Simulation summary

With r²SCAN, we obtain for cubic indium niobium sulfide InNb₄S₈ [F4̄3m] a wavelength of the dip in reflectivity of 720 nm and a reflectance at the local minimum of the reflection spectrum of 27 %.